Simulation summary

Mo2SSe3 (P3m1), (0001) plane strained biaxially by -1.5% by r²SCAN+D3(BJ) (remark: without LO-TO splitting) => highest-frequency Γ mode without LO–TO splitting 446 cm⁻¹
HfPtS4 (P1), pressure: 3 GPa by TASK => electron band mass 0.72 m_e
BaO6PbSn2 (Amm2), (001) plane strained biaxially by +0.5% by HSE06@PBE => computed minimum vertical band gap 2.727 eV
C20H18F2N2O4 (P-1) by PET-OMat-S+D3(BJ) (machine-learned potential) => lowest Γ-point phonon frequency excluding acoustic modes (imaginary reported as negative) 33.50 cm⁻¹